DFT (PBE) run on tetragonal NaLaZr2O6 in P4/mmm, No. 123 finished: ΔE_f = -3.16 eV/atom
HSE06@PBE run on tetragonal LiNbO3 in P4mm, No. 99 (remark: doubtful: the cells may differ in a second way, such as a distortion that only some of them made, so their differences needn't come from the stated change) finished: calculated direct band gap = 4.608 eV [experimental value: LiNbO3 (R3c): smallest direct gap 4.0 eV (single crystal, 298 K, direct transition)]